First-principles data

Co8Ge in Pmmn by RPBE (remark: on (001)) -> RPBE potential of zero charge U_PZC -0.49 V, areal double-layer capacitance Cdl from DFT-RPBE 18.6 μF/cm²
In3Se4S in P3m1 by RPBE (remark: on (0001)) -> RPBE potential of zero charge U_PZC 1.44 V, areal double-layer capacitance Cdl from DFT-RPBE 13.4 μF/cm²
LiLu2Te4 in R-3m by RPBE (remark: on (0001)) -> RPBE potential of zero charge U_PZC 1.13 V, areal double-layer capacitance Cdl from DFT-RPBE 12.7 μF/cm²